Ti2WSi6 [C2/m, #12] by DFT-PBEsol => min. internuclear distance 2.598 Å